Calculated properties

Task: estimate the HSE06 result for La2Rh3Bi5 (Cmc21, no. 36).
Answer: calculated band gap 0.0 eV

Q: What does HSE06 give for Na2UNbO6 (P4mm, no. 99)?
A: The calculated band gap is 3.6 eV.

Task: estimate the HSE06 result for Rb2HgGeBr6 (R-3, no. 148).
Answer: calculated band gap 1.0 eV

Task: estimate the HSE06 result for KHSO5·H2O (C2/c, no. 15).
Answer: calculated band gap 7.1 eV

Q: What does HSE06 give for triplite-type Co2(PO4)F (C2/c)?
A: The calculated band gap is 4.9 eV.

Q: What does HSE06 give for Ac2BiHO (I-4m2)?
A: The calculated band gap is 0.2 eV.

Task: estimate the HSE06 result for KLiHgTe2 (I-4m2).
Answer: calculated band gap 1.3 eV

Q: What does HSE06 give for Cs3Mn2I8 (R-3m, no. 166)?
A: The calculated band gap is 0.0 eV.

Q: What does r2SCAN give for VMn5Co6 (Cmmm, no. 65)?
A: The calculated band gap is 0.0 eV.

Task: estimate the r2SCAN result for La5Pt2Al3 (Cmcm).
Answer: calculated band gap 0.0 eV

Task: estimate the r²SCAN+rVV10 result for C13H9BrF5N (Pc, no. 7).
Answer: calculated band gap 4.0 eV

Task: estimate the HSE06 result for HgNi2Br6 (P-31m, no. 162).
Answer: calculated band gap 3.4 eV

Q: What does HSE06 give for Rb3Mn2Cl8 (C2/m)?
A: The calculated band gap is 0.0 eV.

Task: estimate the r2SCAN result for BaAu2Sn2 (P4/nmm, no. 129).
Answer: calculated band gap 0.0 eV

Q: What does r²SCAN+rVV10 give for Ba7SrPt3 (Cm, no. 8)?
A: The calculated band gap is 0.0 eV.

Q: What does r2SCAN give for Ir6Be5Si (Immm, no. 71)?
A: The calculated band gap is 0.0 eV.